DFT results

## c-In2O3, Na_In, charge -1, spin 1/2, on the In site with 6 O at a mean 2.18 Å, about C1 symmetry, nucleus: In with 6 O at 2.15 to 2.22 Å, 4.54 Å from the atom with the most spin
DD-PBE0 on HSE06 geometries results
remark: this charge is never the stable one
NQCC of ¹¹⁵In: 152 MHz
N↑ − N↓ in the atom's Voronoi cell: 0.000 electrons

## monoclinic InGaZnO4 in P2/m, Si_Ga-V_In complex, Ga and Zn ordered in rows, charge -1, spin 1/2, on the In site with 6 O at a mean 2.19 Å, about C1 symmetry, nucleus: In with 6 O at 2.14 to 2.24 Å, 5.06 Å from the atom with the most spin
DD-PBE0 on HSE06 geometries results
NQCC of ¹¹⁵In: 164 MHz
N↑ − N↓ in the atom's Voronoi cell: 0.000 electrons